Simulation summary

The (Mg_Zn–V_Zn) defect complex in wurtzite ZnO (charge -1, spin 1/2, about Cs symmetry, nucleus: O with 3 Zn at 2.00 to 2.01 Å, with the most spin) was studied in HSE06, where its p contribution to the site's PAW-sphere spin magnetisation equals 0.679 electrons.
An O atom (neighbours Ga at 1.85 Å (which has 3 O), Ga at 1.90 Å (4 O), Zn at 1.96 Å (4 O); 3.06 Å from the defect) at an O vacancy (charge +1; the missing O was bonded to 1 Ga and 3 Zn; nearest metals Ga at 1.8 Å, Zn at 2.1 Å, Zn at 2.7 Å, Ga at 2.8 Å and Zn at 3.1 Å) in a-GaZnO (Ga:Zn = 1:1) was studied in r²SCAN (remark: a learned potential made the glass; this form is never the stable one in HSE06), where its s contribution to the local spin moment in the PAW sphere equals 0.005 electrons and its p spin population ρ_p inside the atom's PAW sphere equals 0.057 electrons.
Within binary-encounter-Bethe (BEB) theory on Hartree-Fock orbitals with an ωB97M-V threshold, gaseous TaF(OH) (name: fluoro(hydroxo)tantalum) (remark: not checked against measurements; Hartree-Fock's electronic state may differ from DFT's; a ground state's spin is unsure) is found to have a total electron ionization cross section at 50 eV of 7.29 Å², a total electron ionization cross section at 70 eV of 7.77 Å², a total electron ionization cross section at 100 eV of 7.71 Å², a total electron ionization cross section at 200 eV of 6.41 Å², a total electron ionization cross section at 500 eV of 3.95 Å² and a total electron ionization cross section at 1000 eV of 2.44 Å².
An O_i center in 2H-AlN (charge state +1, 1 unpaired electron, free-carrier scattering neglected, defect concentration 1×10²⁰ cm⁻³, directionally averaged) was studied in PBEsol (partly with r2SCAN force constants) + T-matrix and Boltzmann transport (remark: the same calculation in r2SCAN missed its lab check on dopants that give free carriers; the defect's scattering is probably a little low; leaves out scattering by the defect's spin or reorientation), where its relative reduction in κ_ph (300 K) equals 50 % and its 300 K thermal resistivity rise due to defects equals 3.2 m K/kW.